Simulation summary

Compound & Symmetry & Theory & Formation energy [eV per atom] \\
\hline
CuAgO$_2$ & Pmna, orthorhombic & DFT-PBE & -0.34 \\